DFT results

DFT (r2SCAN) gives a freestanding 0.57-nm-diameter nanowire oriented along the [010] direction of Ni2Si (Pnma) (9 atoms per unit cell, composition Ni6Si3, T = 300 K, transport along the wire axis) (remark: not checked against measurements; another spin state competes) a G_ball (ΔEF = -0.2 eV) of 2.47 G₀, a G_ball (ΔEF = -0.1 eV) of 3.03 G₀, a G_ball (ΔEF = +0.1 eV) of 1.40 G₀ and a G_ball (ΔEF = +0.2 eV) of 3.44 G₀.

r2SCAN + Boltzmann transport with a constant relaxation time gives Li2PtH2 (Immm) (r2SCAN-optimized geometry with lattice parameters a < b < c) (remark: this method missed its lab check on Hall coefficients for a constant mean free path; the mean Hall coefficient's sign depends on the scattering that is assumed; so anisotropic that a polycrystal's value can lie far from the mean; numerically unsure, as it hardly conducts in one direction) a weak-field ordinary Hall coefficient at 295 K with the magnetic field along the a axis of -0.468 ×10⁻¹⁰ m³/C, an ordinary RH (B ∥ b, B → 0, 295 K) of 6.27 ×10⁻¹⁰ m³/C, an ordinary part of the weak-field Hall coefficient at 295 K for H//c (RH < 0 if electron-like) of -0.773 ×10⁻¹⁰ m³/C and a low-field ordinary Hall constant at 295 K, averaged over field directions (positive if hole-like) of 1.68 ×10⁻¹⁰ m³/C.

LAK ΔSCF on r2SCAN geometries gives an O atom (neighbours Ga at 1.91 Å (which has 4 O), Zn at 1.96 Å (3 O), Zn at 2.07 Å (4 O), Zn at 2.14 Å (4 O); 3.06 Å from the defect) at an O vacancy holding one H (charge -1; as H on metal; the missing O was bonded to 1 Ga and 3 Zn; nearest metals Ga at 1.5 Å, Zn at 1.7 Å, Zn at 1.8 Å, Zn at 2.0 Å and Ga at 3.3 Å) in amorphous Ga-Zn oxide (Ga:Zn = 1:1) (remark: not checked against measurements; a learned potential made the glass; metals trap two of the electrons, and in HSE06 such forms are almost never as stable as charge +1; without the cell's charged background, about 0.2 eV higher per unit of positive charge) a core-electron binding energy shift ΔCEBE of O 1s from the O mean in the defect-free film of 0.35 eV.

r2SCAN+rVV10 gives w-ZnO:Mg with Mg at 41.7% of cation sites (zero external stress, single Zn28Mg20O48 SQS cell, concerted ferroelectric switching via layered hexagonal geometry) a cell volume per cation at the saddle point of 22.63 Å3, an axial ratio c/a of the saddle-point configuration of 1.353 and a calculated band-gap energy (at the transition state) of 2.33 eV.

LAK on r2SCAN geometries predicts that an In atom (neighbours O at 2.06, 2.12, 2.15, 2.18 and 2.57 Å; nearest metal Ga at 3.08 Å; 2.17 Å from the defect) at an O vacancy (charge +1; the missing O was bonded to 3 In; nearest metals In at 1.9 Å, In at 2.2 Å, In at 2.3 Å, Ga at 3.0 Å and Zn at 3.1 Å) in amorphous indium gallium zinc oxide with an atomic ratio of In:Ga:Zn = 4:2:3 (remark: not checked against measurements; a learned potential made the glass; it may ionize in a larger cell; the isotropic part lacks core polarization; this form is never the stable one in HSE06) has an a_iso(¹¹⁵In) of 555 MHz, a principal value of A(¹¹⁵In) with the smallest magnitude of 533 MHz, a second-strongest principal hyperfine coupling to the indium-115 nucleus of 534 MHz and a ¹¹⁵In A-tensor principal value (largest by absolute value) of 599 MHz.

scalar-relativistic ωB97M-V gives the isolated neutral O–F diatomic system (b = 0 trajectory on the lowest electronic state found, as a function of relative translational energy) (remark: not checked against measurements) a classical turning point at 1 eV of 1.051 angstrom, a classical turning point at 3 eV of 1.001 angstrom, a classical turning point at 10 eV of 0.898 angstrom, a classical turning point at 100 eV of 0.592 angstrom, a classical turning point at 300 eV of 0.4318 angstrom and a classical turning point at 1000 eV of 0.2654 angstrom.

r2SCAN-D4/SMD//B3LYP-D4 predicts that aqueous-phase scission of the germanium–silicon bond in Ge(SiH3)(OH)2-SiH3 (a molecular model for SiGe) by the H2F3⁻ ion (reactants plus 3 explicit H2O, etchant conc. 1 M, direct non-adduct route) (remark: this method missed its lab check; ωB97M-V's barriers for Ge and SiGe are far above those from measured etch rates) has an effective activation Gibbs energy at 25 °C (maximum rise above the lowest preceding minimum, reactants included) of 126.6 kJ mol⁻¹ and a log10 of the reaction rate per bond in 1/s from the Eyring equation at 25 °C with 1 M etchant of -9.4.

r2SCAN+rVV10 with HSE06 band edges gives an interstitial carbon atom in ordered In0.75Al0.25As (P-43m) (alloy with ordered site occupancies) (remark: a lower state may be missing) a lower limit of the stable charge states of 0.00 e.

r2SCAN+rVV10 predicts that a surface Hf atom (bonded to 5 O, and to 2 F of the adsorbate; 0.8 Å below the adsorbate-free surface's top heavy atom) beside reacted WF6 (split into F5W (on Hf and O) and F (on Hf)) on clean (-111) face of HfO2 in the monoclinic phase (surface concentration Γ = 0.76 nm⁻²) (remark: other products may be lower) has a distance from Hf to its nearest bonded O neighbour of 2.05 angstrom, a largest bonded Hf–O distance of 2.25 angstrom, a shortest Hf(surface)–F(adsorbate) bond length of 2.05 angstrom and a maximum bond length r_max(Hf–F_ads) of 2.18 angstrom.

RPBE at r2SCAN's lattice predicts that a nitrogen substitutional on oxygen in β-Ga2O3 (q = +2, 3-coordinate O site, point group C1) has a bond length r(N–O) in the defect centre of 1.369 angstrom.

DFT (r2SCAN) predicts that fluorine substituting for oxygen in amorphous indium zinc oxide with In:Zn = 5:1 (O site with original O–In bond lengths of 2.08, 2.17, 2.28 and 2.29 Å, EF at the CBM, referenced to ½F2 and ½O2) (remark: a learned potential made the glass; not checked against measurements; one site in one model; in a larger cell the conduction band may take its electrons) has an energy of formation for charge state -1 of -0.22 eV.

harmonic transition-state theory on rev-vdW-DF2 gives the reaction CH3CH2CH3* → CH3CH2CH2* + H* on Ni/Si-terminated NiSi(010) (axes b < a < c) (remark: this method missed its lab check on barriers) a log10(kf/s⁻¹) at 200 °C of -0.2, a log10(kf/s⁻¹) at 300 °C of 1.9, a log10(kf/s⁻¹) at 400 °C of 3.3, a log10(k_rev/s⁻¹) at 300 °C, per site at unit coverages of -2.1 and a log10 γ at 300 °C, γ = reaction probability per gas-surface collision of -10.7.